crystal	symmetry	method	remark	V/N [Å³ per atom]
YFe2B2	No. 139	PBEsol	-	11.8
CaGa	Cmcm	CHGNet 0.3.0 (machine-learned potential)	doubtful: it relaxed to a cell whose proportions differ from the given one's by over 8%	26.2